{"formula": "RhBaSO6", "sg": "P312", "case": "shear strain of +1.5% between the [0001] and [11-20] directions", "xc": "PET-OMat-S (machine-learned potential)", "E(ε) − E(0) [meV/atom]": 0.256, "shear stress component [GPa]": 0.430}
{"formula": "Sn2GeSe6", "case": "sheet, +0.5% biaxial strain in its plane", "xc": "PET-MAD-S 1.6 (machine-learned potential)", "E(ε) − E(0) [meV/atom]": 0.577, "avg. in-plane σ2D (tension > 0) [N/m]": 0.444}
{"formula": "ZrMnO3", "sg": "R3c", "case": "(0001)-plane biaxial strain: +1.5%, cell clamped out of plane", "xc": "rigid-ion Morse (force field)", "E(ε) − E(0) [meV/atom]": 6.602, "average in-plane stress (σxx + σyy)/2 (tensile > 0) [GPa]": 5.524}
{"formula": "PdMn2Hf3", "sg": "P4/mmm", "case": "-2% equibiaxial strain in (110)", "xc": "DFT (r2SCAN)", "remark": "doubtful", "E(ε) − E(0) [meV/atom]": 12.04}
{"formula": "Al5CuRh4", "sg": "P4/mmm", "case": "+1.2% equibiaxial strain in (001)", "xc": "SOGGA11", "E(ε) − E(0) [meV/atom]": 2.986, "average in-plane stress (σxx + σyy)/2 (tensile > 0) [GPa]": 3.301}
{"formula": "Cu4MgCaSr2Sb4", "sg": "C2/m", "case": "+0.5% equibiaxial strain in (001)", "xc": "PET-OMAD-S (machine-learned potential)", "E(ε) − E(0) [meV/atom]": 0.411, "average in-plane stress (σxx + σyy)/2 (tensile > 0) [GPa]": 0.550}
{"formula": "CdSnAsSb", "sg": "Cc", "case": "-1% uniaxial strain along [001]", "xc": "DFT (PBEsol)", "E(ε) − E(0) [meV/atom]": 0.608, "stress along the uniaxial loading direction (positive for tension) [GPa]": -0.586}
{"formula": "CdHg3Te4", "sg": "I-42m", "case": "-1% biaxial strain in the (100) plane", "xc": "DFT (r2SCAN)", "E(ε) − E(0) [meV/atom]": 0.799, "average in-plane stress (σxx + σyy)/2 (tensile > 0) [GPa]": -0.375}
{"formula": "HfZr2S5Te", "sg": "P1", "case": "+1% biaxial strain in the (001) plane", "xc": "CHGNet 0.3.0+D3(BJ) (machine-learned potential)", "E(ε) − E(0) [meV/atom]": 0.867, "average in-plane stress (σxx + σyy)/2 (tensile > 0) [GPa]": 0.576}
{"formula": "NiBa3O4", "sg": "R-3c", "case": "(0001)-plane biaxial strain: +1%, cell clamped out of plane", "xc": "PET-OMat-S (machine-learned potential)", "E(ε) − E(0) [meV/atom]": 2.123, "average in-plane stress (σxx + σyy)/2 (tensile > 0) [GPa]": 1.721}
{"formula": "Zn3Hg3Se4Te2", "sg": "Cm", "case": "(100)-plane biaxial strain: +1.6%, cell clamped out of plane", "xc": "DFT (r2SCAN)", "E(ε) − E(0) [meV/atom]": 4.748, "average in-plane stress (σxx + σyy)/2 (tensile > 0) [GPa]": 1.699}
{"formula": "Heusler MnNi2Sb", "sg": "Fm-3m", "case": "+1% uniaxial strain along [001]", "xc": "PET-OMat-S (machine-learned potential)", "E(ε) − E(0) [meV/atom]": 0.047, "stress along the uniaxial loading direction (positive for tension) [GPa]": 0.088}
{"formula": "rhombohedral KNbO3", "sg": "R3m", "case": "-1.5% biaxial strain in the (11-20) plane", "xc": "SCAN+rVV10", "E(ε) − E(0) [meV/atom]": 5.245, "average in-plane stress (σxx + σyy)/2 (tensile > 0) [GPa]": -4.303}
{"formula": "HfSe3", "sg": "Cmcm", "case": "(010)-plane biaxial strain: +1%, cell clamped out of plane", "xc": "rev-vdW-DF2", "E(ε) − E(0) [meV/atom]": 1.579, "average in-plane stress (σxx + σyy)/2 (tensile > 0) [GPa]": 1.223}
{"formula": "ZnSnEu3Te5", "sg": "R3m", "case": "+1.5% equibiaxial strain in (0001)", "xc": "MACE-MPA-0 (machine-learned potential)", "E(ε) − E(0) [meV/atom]": 2.530, "average in-plane stress (σxx + σyy)/2 (tensile > 0) [GPa]": 0.819}
{"formula": "HgCu2SiO4", "sg": "Pmn21", "case": "uniaxially strained by -1.5% along [010]", "xc": "DFT (r2SCAN)", "E(ε) − E(0) [meV/atom]": 0.599, "stress along the uniaxial loading direction (positive for tension) [GPa]": -0.991}